Computed values

The (210) surface of RbSiF₅ [P2₁2₁2₁, #19] was studied in r2SCAN+rVV10, where its specific surface energy equals 0.26 J m-2.

The (310) surface of Zn₂InCl₅ (zinc indium chloride) [Fd3̄m, #227] was studied in r2SCAN+rVV10, where its specific surface energy equals 0.23 J m-2.

Within r²SCAN, the (100) surface of Hf₂N₂Po [P2₁/m, #11] is found to have a specific surface energy of 0.46 J m-2.

Within r²SCAN, the (103) surface of Y-Cu-In-Sn compound Y₂Cu₈InSn [P4̄m2, #115] is found to have a specific surface energy of 1.29 J m-2.

The (0001) surface of Ca₂Pd₆Si (calcium palladium silicide) [R3̄m, #166] was studied in LDA, where its specific surface energy equals 1.54 J m-2.

The (111) surface of silver(I) tellurite [P2₁/c, #14] was studied in r²SCAN, where its specific surface energy equals 0.37 J m-2.

Within r²SCAN, the (202̄1) surface of Nb₄SiC₃ [P6₃/mmc, #194] is found to have a specific surface energy of 2.21 J m-2.

The (331) surface of Yb-Pt-Cu compound YbPtCu₄ [F4̄3m, #216] was studied in r²SCAN, where its specific surface energy equals 1.58 J m-2.

Within r²SCAN, the (131) surface of Nb6O [C2/m] is found to have a specific surface energy of 2.23 J m-2.

The (201) surface of La-Y-Ir compound La₅YIr₃ [Cm, #8] was studied in r²SCAN, where its specific surface energy equals 0.60 J m-2.

The (101) surface of NaCrF₆ (sodium chromium fluoride) [P4₂/mcm, #132] was studied in r2SCAN+U+rVV10, where its specific surface energy equals 0.28 J m-2.

Within r²SCAN, the (101̄0) surface of LuScAs₂ (lutetium scandium arsenide) [P6₃mc, #186] is found to have a specific surface energy of 1.02 J m-2.

The (120) surface of Ba₃ZnO₄ (barium zinc oxide) [Pmm2, #25] was studied in r²SCAN, where its specific surface energy equals 0.80 J m-2.

The (100) surface of LiCu₅Mg₃Zn₄Al₄Se₁₆ [P1, #1] was studied in r²SCAN, where its specific surface energy equals 0.45 J m-2.

Within r²SCAN, the (101̄2) surface of Hf₅GaGe₃ (hafnium gallium germanide) [P6₃/mcm, #193] is found to have a specific surface energy of 1.80 J m-2.

Within r²SCAN, the (0001) surface of KVTeO₆ [P3̄1c, #163] is found to have a specific surface energy of 0.33 J m-2.

The (100) surface of half-Heusler TaIrSn was studied in r2SCAN+rVV10, where its specific surface energy equals 2.83 J m-2.

The (404̄1) surface of Nb₄CN₃ [P6̄m2, #187] was studied in r²SCAN, where its specific surface energy equals 2.78 J m-2.

Within r²SCAN, the (111) surface of Dy₃SbO₆ [I2₁3, #199] is found to have a specific surface energy of 0.82 J m-2.

Within r2SCAN+rVV10, the (110) surface of Cs₄CdSb₄As₁₀ [C2, #5] (remark: may be polar) is found to have a specific surface energy of 0.17 J m-2.

The (101̄1) surface of MoHg₇As₇P₆ [R3, #146] was studied in r²SCAN (remark: perhaps lowered by a distortion), where its specific surface energy equals 0.21 J m-2.

Within r²SCAN, the (013) surface of Na₂MgO₂ (sodium magnesium oxide) [Immm, #71] is found to have a specific surface energy of 0.57 J m-2.

The (101) surface of CuAl₂VN₄ (copper aluminum vanadium nitride) [I4̄2m, #121] was studied in r²SCAN (remark: may be polar), where its specific surface energy equals 2.18 J m-2.

The (111) surface of ordered Ba₀.₅Ca₀.₅H₂ [P2₁/m, #11] was studied in r²SCAN, where its specific surface energy equals 0.39 J m-2.